AsRuTe [P21/c, #14] / DFT-r2SCAN / mass density 8.43 g cm⁻³ / E_compound − E_competing phases -50 meV/atom / crystal binding energy relative to isolated atoms 4.29 eV per atom [measured: density 8.58 g/cm³ (arsenopyrite type, 298 K, X-ray density)]
Ag3P2Rb2 [P3m1, #156] / DFT-r2SCAN / mass density 4.51 g cm⁻³ / crystal binding energy relative to isolated atoms 2.67 eV per atom
H2Hf2Ir [I4/mmm, #139] / DFT-r2SCAN / mass density 14.96 g cm⁻³ / crystal binding energy relative to isolated atoms 5.63 eV per atom / total DOS at the Fermi energy 0.514 per eV per atom
Al2Ir2Mg [I4/mmm, #139] / r2SCAN+rVV10 / mass density 10.77 g cm⁻³ / crystal binding energy relative to isolated atoms 5.65 eV per atom / total DOS at the Fermi energy 0.331 per eV per atom
AlCoLa2O6 [R-3, #148], non-spin-polarized / r2SCAN+U / mass density 6.99 g cm⁻³
As4Mn3 [C2/m, #12] / DFT-r2SCAN / mass density 6.10 g cm⁻³ / E_compound − E_competing phases 66 meV/atom / crystal binding energy relative to isolated atoms 3.34 eV per atom / total DOS at the Fermi energy 0.28 per eV per atom
AsCaFRu [P4/nmm, #129] / DFT-r2SCAN / mass density 5.88 g cm⁻³ / E_compound − E_competing phases -21 meV/atom / crystal binding energy relative to isolated atoms 5.10 eV per atom / total DOS at the Fermi energy 0.22 per eV per atom
BeLiP [P4/nmm, #129] / r2SCAN+rVV10 / mass density 2.00 g cm⁻³ / E_compound − E_competing phases -129 meV/atom / crystal binding energy relative to isolated atoms 3.69 eV per atom [measured: density 1.98 g/cm³ (anti-PbFCl type)]
As2Na2Pt [Cmcm, #63] / r2SCAN+rVV10 / mass density 5.92 g cm⁻³ / crystal binding energy relative to isolated atoms 3.40 eV per atom / total DOS at the Fermi energy 0.251 per eV per atom
CrN2Nb [P63/mmc, #194] / DFT-r2SCAN / mass density 7.31 g cm⁻³ / E_compound − E_competing phases 12 meV/atom / crystal binding energy relative to isolated atoms 5.96 eV per atom
PdPtGe2Se2 [P21] / r2SCAN+rVV10 / mass density 9.08 g cm⁻³ / E_compound − E_competing phases 1 meV/atom / crystal binding energy relative to isolated atoms 4.55 eV per atom
Sn3Sr5 [I4/mcm, #140] / DFT-r2SCAN / mass density 4.33 g cm⁻³ / E_compound − E_competing phases 4 meV/atom / crystal binding energy relative to isolated atoms 3.10 eV per atom / total DOS at the Fermi energy 0.17 per eV per atom
cubic antiperovskite AsCa3N / DFT-r2SCAN / mass density 3.26 g cm⁻³ / E_compound − E_competing phases 6 meV/atom / crystal binding energy relative to isolated atoms 4.07 eV per atom
CaV2O6 (calcium metavanadate) [C2/m, #12] / r2SCAN+rVV10 / mass density 3.64 g cm⁻³ / E_compound − E_competing phases -12 meV/atom / crystal binding energy relative to isolated atoms 6.09 eV per atom
Sb2O3 (antimony trioxide) [Ama2, #40] / DFT-r2SCAN / mass density 4.92 g cm⁻³ / E_compound − E_competing phases 21 meV/atom / crystal binding energy relative to isolated atoms 4.11 eV per atom [measured: Sb2O3 (phase not stated): density 5.7 g/cm³ (powder, relative density of pigment), cohesive energy 4.14 eV per atom (heats of formation)]
spinel cadmium aluminate [Fd-3m, #227] / DFT-r2SCAN / mass density 5.21 g cm⁻³ / E_compound − E_competing phases 28 meV/atom / crystal binding energy relative to isolated atoms 5.50 eV per atom